Relaxed structures from a DFT study of Te on Si's site at the perfect 60° dislocation in Si (Fd-3m)

They can include metastable forms and reference structures, such as a clean host or a free molecule. Learned potentials proposed many of the starting structures, and made any amorphous part.

The defect in the dipole's cell (Si575Te), relaxed in r2SCAN:
576
Lattice="18.2425 -18.9558 -1.0481 21.6862 18.9558 0.6063 0 0 15.3992" pbc="T T T"
Si 23.838 -0.408 -0.188
Si 25.98 0.456 -0.208
Si 17.624 -2.761 -0.059
Si 19.832 -16.199 0.008
Si 22.116 -15.4 0.022
Si 15.476 -3.599 0.008
Si 22.098 -3.561 -0.03
Si 24.306 -2.745 -0.014
Si 15.485 -15.43 0.057
Si 15.642 -13.08 0.128
Si 22.279 -13.032 0.071
Si 24.552 -12.268 0.113
Si 17.848 -12.25 0.085
Si 17.893 -9.89 0.105
Si 24.597 -9.873 0.111
Si 20.103 -9.086 0.082
Si 13.5 -6.837 0.143
Si 20.048 -6.722 0.052
Si 26.842 -6.644 0.126
Si 15.641 -5.952 0.087
Si 22.259 -5.926 0.052
Si 29.077 -3.287 0.145
Si 11.301 -3.182 0.142
Si 13.542 -9.155 0.171
Si 26.852 -9.07 0.171
Si 29.093 -5.745 0.197
Si 11.342 -9.889 0.337
Si 10.895 -0.933 0.33
Si 31.528 -2.622 0.367
Si 32.208 -0.302 0.413
Si 9.13 -6.146 0.478
Si 38.819 -0.427 0.519
Si 34.503 0.407 0.49
Si 6.915 -6.788 0.598
Si 9.146 -3.86 0.585
Si 34.948 2.74 0.709
Si 4.995 -2.747 0.753
Si 30.843 3.822 0.878
Si 33.033 6.76 0.873
Si 5.441 -0.411 0.967
Si 7.715 0.311 1.037
Si 1.163 0.413 0.976
Si 30.817 6.116 1
Si 8.404 2.621 1.133
Si 28.601 9.861 1.132
Te 29.167 0.668 1.256
Si 28.682 3.163 1.268
Si 10.844 3.293 1.342
Si 10.844 5.748 1.298
Si 26.463 6.765 1.277
Si 13.089 9.067 1.319
Si 26.413 9.096 1.276
Si 24.307 13.064 1.342
Si 17.677 5.914 1.431
Si 24.301 5.934 1.382
Si 13.095 6.64 1.361
Si 19.889 6.71 1.425
Si 19.839 9.073 1.398
Si 15.345 9.866 1.377
Si 22.05 9.877 1.369
Si 22.1 12.236 1.392
Si 15.393 12.261 1.377
Si 17.669 13.022 1.415
Si 24.463 15.416 1.415
Si 15.621 2.727 1.495
Si 22.305 2.745 1.53
Si 17.829 3.548 1.512
Si 24.453 3.585 1.464
Si 17.839 15.389 1.466
Si 20.126 16.187 1.476
Si 13.973 -0.457 1.677
Si 20.534 -0.414 1.725
Si 16.11 0.389 1.665
Si 22.712 0.403 1.723
Si 26.97 -0.394 1.843
Si 18.761 -15.4 1.942
Si 18.753 -3.568 1.883
Si 14.376 -2.808 1.928
Si 20.936 -2.761 1.873
Si 16.523 -16.237 1.963
Si 18.933 -13.04 2
Si 21.171 -12.239 1.997
Si 21.219 -9.873 2.007
Si 16.802 -9.095 2.036
Si 23.457 -9.085 2.026
Si 16.74 -6.742 2.012
Si 23.412 -6.708 1.991
Si 18.923 -5.927 1.97
Si 25.646 -5.901 2.031
Si 12.365 -3.91 2.046
Si 25.511 -3.522 1.954
Si 27.755 -2.657 2.029
Si 14.594 -12.254 2.065
Si 14.619 -9.92 2.094
Si 27.977 -9.916 2.115
Si 30.23 -6.611 2.143
Si 12.437 -6.193 2.121
Si 10.24 -9.169 2.3
Si 32.521 -5.874 2.25
Si 32.645 -3.486 2.29
Si 34.993 -2.758 2.35
Si 10.231 -6.868 2.363
Si 35.496 -0.426 2.424
Si 37.773 0.382 2.449
Si 31.485 0.711 2.424
Si 5.868 -5.967 2.545
Si 8.128 -2.954 2.544
Si 5.942 -3.64 2.644
Si 34.003 3.632 2.671
Si 10.848 -0.901 2.775
Si 31.794 2.992 2.788
Si 34.076 5.959 2.774
Si 2.202 -0.399 2.9
Si 4.488 0.406 2.937
Si 8.571 -0.671 2.957
Si 4.96 2.744 2.994
Si 29.721 6.819 2.969
Si 29.7 9.124 3.028
Si 7.305 3.467 3.06
Si 7.424 5.859 3.094
Si 27.559 6.015 3.198
Si 9.712 6.603 3.2
Si 11.965 9.909 3.226
Si 25.321 9.912 3.197
Si 25.352 12.244 3.243
Si 12.15 2.627 3.322
Si 27.65 3.677 3.314
Si 14.286 5.881 3.307
Si 16.521 6.695 3.343
Si 23.194 6.727 3.307
Si 16.483 9.075 3.31
Si 23.141 9.08 3.285
Si 18.723 9.861 3.323
Si 18.776 12.229 3.336
Si 21.017 13.028 3.328
Si 25.544 2.794 3.408
Si 14.395 3.497 3.384
Si 21.173 3.558 3.438
Si 21.009 5.916 3.353
Si 21.196 15.389 3.389
Si 23.439 16.221 3.368
Si 12.687 0.307 3.504
Si 18.99 2.749 3.458
Si 17.219 -0.422 3.631
Si 19.383 0.402 3.623
Si 23.868 -0.404 3.7
Si 22.097 -3.56 3.823
Si 17.634 -2.766 3.799
Si 26.016 0.485 3.766
Si 19.826 -16.198 3.858
Si 15.486 -15.43 3.904
Si 22.109 -15.395 3.87
Si 22.276 -13.029 3.92
Si 17.849 -12.251 3.936
Si 20.103 -9.086 3.932
Si 20.048 -6.721 3.9
Si 15.642 -5.956 3.943
Si 22.259 -5.926 3.903
Si 15.488 -3.601 3.853
Si 11.223 -3.001 3.855
Si 24.309 -2.747 3.854
Si 15.641 -13.075 3.973
Si 24.549 -12.266 3.96
Si 17.892 -9.891 3.955
Si 24.595 -9.873 3.96
Si 26.851 -9.074 4.021
Si 13.515 -6.872 4.049
Si 26.839 -6.65 3.981
Si 29.092 -5.764 4.045
Si 29.076 -3.314 4.011
Si 13.549 -9.182 4.052
Si 11.343 -9.903 4.194
Si 31.521 -2.66 4.214
Si 9.139 -6.1 4.315
Si 6.926 -6.76 4.438
Si 9.138 -3.8 4.409
Si 32.17 -0.355 4.353
Si 38.806 -0.429 4.365
Si 34.478 0.406 4.362
Si 5.021 -2.748 4.617
Si 34.946 2.74 4.571
Si 33.025 6.745 4.735
Si 1.138 0.416 4.815
Si 30.809 3.795 4.787
Si 5.546 -0.423 4.856
Si 30.809 6.092 4.861
Si 7.888 0.29 4.974
Si 8.438 2.627 4.993
Si 28.604 9.887 4.975
Si 26.433 6.838 5.093
Si 26.402 9.153 5.102
Si 10.86 3.302 5.201
Si 10.851 5.752 5.152
Si 24.296 5.943 5.228
Si 13.1 6.642 5.213
Si 13.091 9.068 5.171
Si 19.838 9.073 5.246
Si 15.347 9.866 5.228
Si 22.051 9.877 5.218
Si 22.102 12.237 5.242
Si 15.394 12.259 5.231
Si 24.313 13.059 5.192
Si 15.608 2.728 5.341
Si 28.723 2.961 5.272
Si 24.444 3.591 5.325
Si 17.673 5.911 5.281
Si 19.887 6.708 5.275
Si 17.669 13.019 5.264
Si 17.839 15.386 5.317
Si 24.48 15.414 5.272
Si 20.122 16.185 5.323
Si 22.296 2.755 5.376
Si 17.823 3.544 5.362
Si 13.84 -0.501 5.497
Si 16.005 0.379 5.497
Si 20.53 -0.415 5.567
Si 22.687 0.411 5.568
Si 18.757 -3.572 5.738
Si 20.937 -2.761 5.728
Si 27.237 -0.328 5.705
Si 16.521 -16.232 5.816
Si 18.761 -15.402 5.796
Si 21.171 -12.24 5.849
Si 23.415 -6.705 5.843
Si 18.93 -5.93 5.822
Si 12.293 -3.738 5.809
Si 25.534 -3.509 5.811
Si 14.378 -2.81 5.765
Si 18.932 -13.041 5.853
Si 14.602 -12.275 5.922
Si 21.22 -9.872 5.859
Si 16.805 -9.095 5.888
Si 23.458 -9.084 5.877
Si 16.747 -6.741 5.864
Si 12.39 -6.063 5.937
Si 25.65 -5.891 5.886
Si 27.781 -2.642 5.884
Si 14.634 -9.949 5.954
Si 27.977 -9.913 5.967
Si 30.231 -6.609 6.001
Si 10.244 -9.144 6.142
Si 32.523 -5.873 6.105
Si 10.224 -6.842 6.203
Si 32.646 -3.486 6.154
Si 34.995 -2.758 6.2
Si 35.497 -0.425 6.289
Si 37.777 0.385 6.301
Si 31.377 0.656 6.293
Si 5.885 -5.957 6.399
Si 8.19 -2.95 6.417
Si 29.087 0.884 6.397
Si 5.987 -3.628 6.508
Si 34.014 3.625 6.539
Si 31.827 2.941 6.643
Si 34.082 5.951 6.63
Si 2.18 -0.399 6.722
Si 4.447 0.416 6.742
Si 4.957 2.748 6.834
Si 29.713 6.852 6.81
Si 8.775 -0.726 6.914
Si 7.304 3.481 6.9
Si 7.423 5.868 6.94
Si 29.705 9.151 6.87
Si 27.506 6.172 7.023
Si 9.711 6.609 7.049
Si 27.572 3.889 7.068
Si 23.143 9.086 7.135
Si 11.965 9.911 7.078
Si 25.326 9.916 7.055
Si 25.365 12.25 7.098
Si 12.154 2.597 7.182
Si 25.559 2.795 7.245
Si 14.393 3.488 7.238
Si 14.284 5.874 7.16
Si 21.011 5.919 7.204
Si 16.519 6.691 7.195
Si 23.196 6.733 7.156
Si 16.482 9.072 7.161
Si 18.722 9.858 7.173
Si 18.774 12.226 7.186
Si 21.015 13.025 7.177
Si 21.189 15.385 7.236
Si 23.428 16.217 7.209
Si 18.988 2.751 7.307
Si 21.171 3.56 7.289
Si 17.205 -0.419 7.447
Si 12.754 0.282 7.427
Si 23.821 -0.397 7.523
Si 19.375 0.402 7.456
Si 25.962 0.45 7.529
Si 17.623 -2.76 7.642
Si 19.835 -16.202 7.708
Si 22.118 -15.401 7.721
Si 15.476 -3.596 7.708
Si 22.105 -3.556 7.673
Si 24.313 -2.733 7.699
Si 15.49 -15.433 7.767
Si 15.643 -13.082 7.833
Si 22.281 -13.032 7.771
Si 24.553 -12.267 7.813
Si 17.848 -12.25 7.788
Si 17.894 -9.89 7.806
Si 24.598 -9.872 7.812
Si 20.104 -9.084 7.783
Si 13.502 -6.832 7.843
Si 20.05 -6.721 7.753
Si 26.846 -6.642 7.832
Si 15.642 -5.949 7.787
Si 22.261 -5.922 7.755
Si 11.302 -3.177 7.841
Si 13.545 -9.149 7.872
Si 26.854 -9.069 7.873
Si 29.098 -5.747 7.901
Si 29.099 -3.292 7.866
Si 11.346 -9.879 8.038
Si 10.896 -0.93 8.031
Si 31.544 -2.615 8.071
Si 9.131 -6.139 8.177
Si 38.829 -0.429 8.215
Si 32.208 -0.301 8.233
Si 34.499 0.395 8.238
Si 6.916 -6.778 8.296
Si 9.147 -3.854 8.284
Si 34.959 2.729 8.431
Si 4.995 -2.749 8.452
Si 30.808 3.844 8.594
Si 33.032 6.771 8.577
Si 5.441 -0.413 8.665
Si 7.715 0.31 8.735
Si 1.17 0.409 8.671
Si 30.818 6.13 8.694
Si 29.039 0.919 8.844
Si 8.404 2.62 8.833
Si 28.598 9.875 8.829
Si 28.642 3.173 8.964
Si 10.845 3.293 9.043
Si 10.845 5.747 8.998
Si 26.422 6.848 8.982
Si 13.09 9.067 9.022
Si 26.393 9.157 8.977
Si 24.309 13.058 9.042
Si 17.678 5.916 9.132
Si 24.292 5.941 9.078
Si 13.097 6.64 9.062
Si 19.89 6.711 9.126
Si 19.84 9.074 9.097
Si 15.347 9.865 9.079
Si 22.052 9.877 9.069
Si 22.1 12.236 9.091
Si 15.395 12.259 9.085
Si 17.671 13.019 9.115
Si 24.464 15.412 9.114
Si 15.622 2.729 9.196
Si 22.298 2.753 9.226
Si 17.829 3.551 9.213
Si 24.446 3.588 9.16
Si 17.843 15.386 9.169
Si 20.129 16.186 9.175
Si 13.973 -0.455 9.378
Si 20.518 -0.413 9.421
Si 16.11 0.391 9.367
Si 22.686 0.41 9.421
Si 27.181 -0.274 9.487
Si 18.768 -15.398 9.644
Si 18.754 -3.568 9.583
Si 14.377 -2.805 9.628
Si 20.936 -2.758 9.574
Si 16.533 -16.236 9.668
Si 18.937 -13.038 9.701
Si 21.174 -12.235 9.697
Si 21.225 -9.867 9.707
Si 16.798 -9.098 9.736
Si 23.462 -9.075 9.726
Si 16.739 -6.745 9.712
Si 23.424 -6.695 9.691
Si 18.922 -5.928 9.67
Si 25.658 -5.873 9.733
Si 12.366 -3.906 9.746
Si 25.552 -3.486 9.656
Si 27.792 -2.586 9.726
Si 14.58 -12.265 9.765
Si 14.615 -9.927 9.793
Si 27.979 -9.915 9.816
Si 12.439 -6.187 9.821
Si 30.231 -6.605 9.852
Si 10.242 -9.156 9.999
Si 32.522 -5.867 9.956
Si 32.645 -3.478 10.003
Si 34.997 -2.755 10.05
Si 10.234 -6.858 10.062
Si 35.538 -0.43 10.135
Si 37.798 0.38 10.15
Si 31.101 0.692 10.089
Si 5.868 -5.966 10.248
Si 8.127 -2.952 10.245
Si 5.941 -3.639 10.346
Si 33.957 3.601 10.369
Si 10.848 -0.899 10.476
Si 31.75 2.928 10.466
Si 34.061 5.934 10.469
Si 2.206 -0.402 10.598
Si 4.49 0.404 10.636
Si 8.57 -0.671 10.657
Si 4.961 2.743 10.694
Si 29.718 6.845 10.659
Si 29.702 9.143 10.723
Si 7.306 3.467 10.76
Si 7.426 5.859 10.795
Si 27.612 3.813 10.94
Si 27.532 6.112 10.881
Si 9.713 6.604 10.9
Si 11.965 9.914 10.928
Si 25.317 9.922 10.92
Si 12.151 2.627 11.023
Si 14.287 5.881 11.008
Si 16.522 6.695 11.046
Si 23.194 6.728 11.008
Si 16.485 9.075 11.013
Si 23.14 9.082 10.988
Si 18.725 9.86 11.024
Si 18.778 12.228 11.037
Si 25.35 12.251 10.956
Si 21.019 13.027 11.029
Si 25.558 2.806 11.091
Si 14.396 3.498 11.085
Si 21.174 3.56 11.139
Si 21.009 5.918 11.057
Si 21.197 15.387 11.09
Si 23.441 16.216 11.069
Si 12.688 0.307 11.205
Si 18.991 2.75 11.159
Si 17.22 -0.421 11.334
Si 19.383 0.404 11.326
Si 23.879 -0.384 11.362
Si 26.03 0.486 11.386
Si 22.109 -3.551 11.519
Si 17.634 -2.764 11.498
Si 24.319 -2.727 11.542
Si 19.832 -16.197 11.558
Si 15.48 -15.426 11.6
Si 22.112 -15.393 11.57
Si 22.279 -13.026 11.619
Si 17.848 -12.248 11.634
Si 20.105 -9.082 11.63
Si 20.052 -6.718 11.599
Si 15.643 -5.954 11.642
Si 22.264 -5.918 11.601
Si 15.489 -3.6 11.553
Si 11.223 -2.999 11.556
Si 15.64 -13.074 11.669
Si 24.551 -12.262 11.659
Si 17.894 -9.889 11.654
Si 24.598 -9.868 11.659
Si 26.853 -9.066 11.72
Si 13.517 -6.87 11.747
Si 26.847 -6.639 11.678
Si 29.093 -5.734 11.747
Si 29.092 -3.275 11.705
Si 13.55 -9.178 11.75
Si 11.346 -9.899 11.89
Si 31.521 -2.6 11.908
Si 9.139 -6.099 12.016
Si 32.158 -0.27 11.967
Si 34.48 0.409 12.036
Si 6.926 -6.761 12.142
Si 9.138 -3.8 12.11
Si 38.823 -0.432 12.066
Si 5.02 -2.749 12.319
Si 34.945 2.735 12.257
Si 30.795 3.829 12.434
Si 33.026 6.752 12.424
Si 1.148 0.417 12.516
Si 30.811 6.113 12.546
Si 5.545 -0.424 12.558
Si 29.23 0.682 12.628
Si 7.887 0.289 12.675
Si 8.438 2.627 12.694
Si 28.606 9.885 12.679
Si 28.711 2.942 12.764
Si 26.439 6.835 12.821
Si 26.404 9.15 12.826
Si 10.86 3.301 12.901
Si 10.851 5.753 12.852
Si 24.3 5.942 12.93
Si 13.1 6.643 12.913
Si 13.091 9.07 12.871
Si 19.839 9.072 12.95
Si 15.347 9.868 12.93
Si 22.052 9.876 12.922
Si 22.102 12.236 12.945
Si 15.394 12.262 12.933
Si 24.314 13.058 12.905
Si 15.61 2.727 13.043
Si 24.45 3.589 13.009
Si 17.674 5.91 12.983
Si 19.888 6.707 12.979
Si 17.67 13.019 12.965
Si 17.84 15.385 13.016
Si 24.479 15.414 12.979
Si 20.124 16.184 13.024
Si 22.302 2.753 13.076
Si 17.825 3.542 13.064
Si 13.841 -0.503 13.198
Si 16.006 0.378 13.199
Si 20.545 -0.413 13.265
Si 27.259 -0.266 13.344
Si 22.707 0.41 13.25
Si 18.759 -3.571 13.436
Si 20.94 -2.76 13.422
Si 16.52 -16.232 13.509
Si 18.761 -15.401 13.493
Si 18.933 -13.04 13.55
Si 21.172 -12.238 13.547
Si 23.419 -6.701 13.539
Si 18.93 -5.929 13.52
Si 12.292 -3.742 13.509
Si 25.543 -3.497 13.501
Si 14.377 -2.812 13.465
Si 14.595 -12.278 13.617
Si 21.221 -9.87 13.557
Si 16.803 -9.096 13.586
Si 23.459 -9.081 13.575
Si 16.747 -6.742 13.563
Si 12.388 -6.068 13.637
Si 25.652 -5.881 13.579
Si 27.773 -2.596 13.568
Si 14.632 -9.952 13.652
Si 27.978 -9.91 13.664
Si 30.23 -6.599 13.693
Si 10.241 -9.154 13.839
Si 32.521 -5.857 13.801
Si 32.64 -3.463 13.834
Si 10.222 -6.85 13.902
Si 34.996 -2.751 13.897
Si 31.229 0.682 13.907
Si 35.512 -0.422 13.955
Si 37.785 0.382 13.996
Si 5.886 -5.961 14.103
Si 8.189 -2.952 14.119
Si 5.986 -3.63 14.21
Si 33.982 3.616 14.215
Si 31.786 2.929 14.29
Si 34.074 5.942 14.318
Si 2.18 -0.396 14.428
Si 4.447 0.417 14.445
Si 4.958 2.749 14.535
Si 29.718 6.833 14.506
Si 8.774 -0.728 14.615
Si 7.304 3.482 14.6
Si 7.424 5.87 14.639
Si 29.701 9.136 14.573
Si 27.626 3.736 14.696
Si 27.543 6.056 14.71
Si 9.712 6.611 14.748
Si 23.146 9.082 14.839
Si 11.965 9.918 14.777
Si 25.332 9.904 14.775
Si 25.367 12.242 14.81
Si 12.153 2.595 14.882
Si 25.551 2.791 14.947
Si 14.393 3.487 14.938
Si 14.284 5.873 14.859
Si 21.015 5.915 14.907
Si 16.518 6.69 14.895
Si 23.2 6.729 14.859
Si 16.482 9.071 14.861
Si 18.72 9.859 14.874
Si 18.773 12.226 14.887
Si 21.013 13.025 14.878
Si 21.188 15.385 14.937
Si 23.425 16.222 14.911
Si 18.994 2.748 15.009
Si 21.178 3.555 14.99
Si 17.213 -0.419 15.148
Si 12.753 0.28 15.127
Si 19.387 0.4 15.156
